Simulation summary

Crystal, Space group, System, Functional, Remark, Result
rutile SnO₂, -, Co_Sn defect, DFT (r2SCAN), -, Co–O nearest-neighbour bond length for charge 0 1.91 Å; off-center displacement of Co (charge state 0) 0.00 Å
a-InZnO (In:Zn = 5:1), -, "O atom (bonded to 4 In; 2.62 Å from the defect) at interstitial H (charge +1; as a hydroxyl; nearest metals In at 2.4 Å, In at 2.5 Å, In at 2.6 Å, In at 2.8 Å and In at 3.3 Å)", HSE06 on r2SCAN geometries, such values missed their lab check; a learned potential made the glass, nuclear quadrupole coupling constant C_Q of ¹⁷O 1.80 MHz
W, #229, P_W defect, LAK + defect scattering theory, spin-orbit coupling would change it, specific residual resistivity (dilute limit) 12.2 μΩ cm per at.%
MoO₂Cl₂ adsorbed on bare rutile-phase TiO₂(110), -, molecularly adsorbed at 0.87 per nm², rev-vdW-DF2//r2SCAN+rVV10, "not checked against measurements; depends on the slab's thickness; at best metastable, as a reacted form is lower in r2SCAN+rVV10", ΔE_ads (negative means binding) -1.23 eV
gaseous RuBr3, -, name: ruthenium tribromide, r2SCAN-D4//ωB97X-D3(BJ), not checked against measurements, vertical ionisation energy (VIE) 8.84 eV; electron affinity (vertical) 2.82 eV; adiabatic EA 3.44 eV; VDE (anion) 3.74 eV
clean ruthenium (0001) surface, -, "reaction C5H5* + H* → CpH (ligand's removal by adsorbed hydrogen; following CpH → C5H5* + H*), in-plane supercell area 1.01 nm²", rev-vdW-DF2//r2SCAN+rVV10, not checked against measurements, activation energy 0.83 eV; reverse barrier from the adsorbed products 0.23 eV; overall kinetic barrier for reaction and desorption (largest cumulative climb between any state and a later one) 2.90 eV
the gas-phase dissociative ionization e⁻ + Hf(NH2)3 → Hf(NH2)2⁺ + NH2 + 2 e⁻, -, -, r2SCAN-D4//ωB97X-D3(BJ), not checked against measurements, thermochemical reaction threshold ΔE(0 K) 10.54 eV
S impurity at the Sigma 11 (113) symmetric tilt boundary about [11̄0] in fcc Ir, -, "on an Ir site at a distance of 1.6 Å from the grain boundary plane, 1 solute atom per 0.86 nm² of boundary", DFT (r2SCAN), this method missed its lab check, E_seg relative to a substitutional site in bulk Ir (negative if bound) -0.49 eV
a-InGaO (In:Ga = 1:1), -, "Ga atom (neighbours O at 1.81, 1.81 and 1.83 Å; nearest metal Ga at 3.04 Å; 1.98 Å from the defect) with the most spin in its sphere at an O vacancy (charge +1; the missing O was bonded to 2 In and 1 Ga; nearest metals Ga at 2.0 Å, In at 2.1 Å, In at 2.2 Å, Ga at 3.7 Å and In at 3.7 Å)", DFT (r2SCAN), not checked against measurements; a learned potential made the glass; this method's Ga and In couplings were 30 to 70% too small in two measured radicals; the isotropic part lacks core polarization; this form is never the stable one in HSE06, "a_iso for ⁶⁹Ga 728 MHz; principal hyperfine parameter Aii(⁶⁹Ga), smallest by absolute value 690 MHz; intermediate-magnitude ⁶⁹Ga A-tensor principal component 692 MHz; ⁶⁹Ga hyperfine coupling Azz (largest-magnitude principal value) 801 MHz"
gas-phase DEA channel Rh(C₂H₄)(CO) + e⁻ → Rh(C₂H₄)⁻ + CO, -, -, PBE0-D3(BJ)//ωB97X-D3(BJ), not checked against measurements, thermochemical reaction threshold ΔE(0 K) 1.41 eV
a-InGaZnO₄ cooled at a rate of 270 × 10¹² K/s, -, "Zn atom (bonded to 4 O; 2.71 Å from the defect) at interstitial H (charge -1; as a hydroxyl; nearest metals Ga at 2.5 Å, Zn at 2.6 Å, Zn at 2.7 Å, In at 2.7 Å and Zn at 2.8 Å)", DFT (r2SCAN), "not checked against measurements; a learned potential made the glass; it may ionize in a larger cell; metals trap two of the electrons, and in HSE06 such forms are almost never as stable as charge +1; includes a lasting rearrangement of the glass; without the cell's charged background, about 0.2 eV higher per unit of positive charge; with the core hole its sign may differ", "initial-state Zn 1s core-level shift (CLS) from the mean Zn binding energy in the defect-free film -0.23 eV; initial-state contribution to the Zn 1s binding energy shift, referenced to the same atom with no defect present -0.16 eV"
the reaction Rh(acac)3* → Rh(acac)2* + acac* on Rh(111) precovered with 2.5 CH3 per nm², -, "1.57 nm² cell, acac: acetylacetonate", r2SCAN+rVV10//rev-vdW-DF2, "the same calculation in rev-vdW-DF2 missed its lab check on clean surfaces' barriers; the layer rearranges into a higher form than its reference, and a lower one may exist; the search may have missed a lower arrangement of the layer; DFT didn't follow the whole path; the saddle is mainly another motion than the bond's breaking; the slab's lower magnetic state isn't used", forward activation barrier from the adsorbed reactant 1.18 eV